Calculated properties

When an unsupported 14-cation-layer slab model of the (01$\bar{1}$2) surface of α-Al$_{2}$O$_{3}$ (corundum, R$\bar{3}$c) (indices defined for lattice constants 4.8, 4.8, 13.0 Å, nothing adsorbed) is calculated with one-shot HSE06 on r²SCAN+rVV10 orbitals and geometries (remark: not checked against measurements), the specific surface energy (mean of both faces) is 1.80 J/m^2 and the energy relative to the bulk α (corundum, R-3c) phase is 194.9 meV per cation. We ran DFT (r2SCAN) on an O atom (bonded to 3 Ga; 3.82 Å from the defect) at interstitial H (charge -1; as a hydroxyl; nearest metals Ga at 2.6 Å, Ga at 2.6 Å, In at 2.8 Å, Ga at 3.1 Å and Ga at 3.1 Å) in amorphous InGaO_x (In/Ga = 1/5) (remark: not checked against measurements; a learned potential made the glass; metals trap two of the electrons, and in HSE06 such forms are almost never as stable as charge +1; without the cell's charged background, about 0.2 eV higher per unit of positive charge; with the core hole its sign may differ) and found that its initial-state O 1s core-level binding energy shift relative to the O average in the defect-free film is 0.09 eV and its O 1s BE shift (initial state only, same atom, defective minus pristine) is 0.12 eV. We ran LAK on r²SCAN geometries on an O atom (bonded to 2 In and 2 Zn; 3.59 Å from the defect) at an O vacancy holding two H (charge 0; as two H on metals; the missing O was bonded to 1 In, 1 Ga and 2 Zn; nearest metals Ga at 1.8 Å, Zn at 2.0 Å, In at 2.2 Å, Zn at 2.3 Å and In at 3.6 Å) in a-InGaZnO$_{4}$ obtained at a quenching rate of 270 K ps⁻¹ (remark: such values missed their lab check; a learned potential made the glass) and found that its ¹⁷O QCC (C_Q) is 3.11 MHz. We ran hybrid DFT (HSE06) on an C atom at an interstitial site inside a suspended 2H-MoSe$_{2}$ monolayer (remark: the same atoms are lower as another defect; such sites, shapes and spins missed their lab check) and found that its spin magnetic moment per supercell, charge state +2 is 0.0 μ_B, its distance from C to the nearest Mo atom, charge state q = +2 is 1.93 angstrom, its net Bader charge of C in the +2 charge state is -0.85 e, its spin magnetic moment per supercell, charge state +1 is 1 μ_B, its distance from C to the nearest Mo atom, charge state q = +1 is 1.98 angstrom and its net Bader charge of C in the +1 charge state is -0.77 e. We ran transition-state theory on HSE06//r²SCAN+rVV10 with r²SCAN+rVV10's prefactor on a lone Rh ad-atom directly on MgO(100), with no layer in between (remark: the same calculation in r2SCAN+rVV10 missed its lab check on barriers) and found that its single-path hopping rate in the most favorable direction at 25 °C is 5.1e+09 s⁻¹ and its single-path hopping rate in the most favorable direction at 100 °C is 1.4e+10 s⁻¹. We ran r²SCAN-D4/SMD//B3LYP-D4 on the aqueous cleavage of the Hf-O bond of Hf(OH)3-OY(OH)2(H2O) (a cluster model of doped or mixed HfO2) by OH⁻ (microsolvated by 3 additional H2O, c(etchant) = 1 mol/L, bond hydrolysis) (remark: this method missed its lab check; the change with temperature is unreliable; the metal has fewer neighbors than in many solids, so may react far more easily than its film; the metal may hold too few waters; ωB97M-V's barriers on metals are below measured ones; forms with a further bridge, which can be much lower, were left out) and found that its log10 of the Eyring rate constant per bond (s⁻¹) at 80 °C and 1 M etchant is 4.4. When the reaction H$_{2}$O$_{2}$ + Ge(OH)$_{3}$(GeH$_{3}$) → H$_{2}$O + Ge(OH)$_{3}$(OGeH$_{3}$) in aqueous solution (in pure water, 1 M undissociated molecules, continuum solvation only) is calculated with ωB97M-V/C-PCM//B3LYP-D4 (remark: checked against only a few measurements), the reaction Gibbs energy Δ$_{r}$G at 25 °C is -367.6 kJ mol⁻¹. We ran DFT (r2SCAN) on interstitial O in amorphous In-Ga-Zn oxide (In:Ga:Zn = 1:3:6) (charge 0, as a peroxide ion, with O bonded to Ga at 1.92 Å, Zn at 2.13 Å, Zn at 2.19 Å, and O bonded to Zn at 2.08 Å, Ga at 2.08 Å) (remark: a learned potential made the glass) and found that its O–O bond length is 1.515 angstrom, its largest harmonic vibrational wavenumber with only the defect atoms free to move is 790 cm^-1 and its ⟨q$_{Bader}$⟩ of those O atoms is -0.73 e.